Calculated properties

## HfTa3C2 [P-3m1], spin-orbit: if heavy
Eliashberg theory (on r2SCAN's linear response, with PBEsol's spin-orbit correction) results
clean-limit coherence length (r2SCAN, with any SOC correction): 211 nm
relative spread of the superconducting gap over the Fermi surface (r2SCAN, with any SOC correction): 68 %
λ$_{ep}$⟨(ħω)²⟩ in r²SCAN, including any correction for spin–orbit coupling: 316 meV²